[PBEsol on HSE06 geometries] sinoite (Si2N2O), N_O–V_O pair, charge 0, spin 1/2, about Cs symmetry: total spin population on the N atoms = 0.96 electrons, total spin population on the O atoms = 0.02 electrons, total spin population on the Si atoms = 0.01 electrons